r2SCAN+rVV10 predicts that a free-standing (111) film of 5 cation layers cut from polar orthorhombic (Pca21) HfO2 (polar axis c, with 2 H2O taken up on each face and 1 × (H⁺ taken off on the positive face and H⁺ added on the negative face) per 45 Å² cell) (remark: not checked against measurements; sensitive to the arrangement of H; the k-mesh can miss a band edge) has an ionisation energy (polarization's positive face) of 6.23 eV, an ionisation energy (polarization's negative face) of 6.56 eV, an electron affinity (polarization's positive face) of 1.33 eV, an electron affinity (polarization's negative face) of 1.66 eV and a theoretical band gap (counting any surface states) of 4.90 eV.
one-shot HSE06 on r2SCAN+rVV10 orbitals and geometries gives a free-standing ZrO2 slab (parent phase: polar orthorhombic Pca21, orientation: (100), cation layers: 2) (polar axis: c, adsorbates: none) (remark: not checked against measurements; the film left that phase as it relaxed, and what it became depends on the search; the k-mesh can miss a band edge) an ionisation energy (mean of both faces) of 8.41 eV, an electron affinity (mean of both faces) of 3.02 eV and a theoretical band gap (counting any surface states) of 5.39 eV.
one-shot HSE06 on r2SCAN+rVV10 orbitals and geometries gives a free-standing Hf0.5Zr0.5O2 slab (parent phase: polar orthorhombic Pca21, orientation: (111), cation layers: 5) (polar axis c, Hf and Zr in alternate planes, at +3% biaxial strain, with 1 × (OH⁻ added on the positive face and H⁺ added on the negative face) per 48 Å² cell) (remark: not checked against measurements; sensitive to the arrangement of H; the k-mesh can miss a band edge) an ionisation energy (polarization's positive face) of 7.69 eV, an ionisation energy (polarization's negative face) of 6.76 eV, an electron affinity (polarization's positive face) of 2.22 eV, an electron affinity (polarization's negative face) of 1.28 eV and a theoretical band gap (counting any surface states) of 5.48 eV.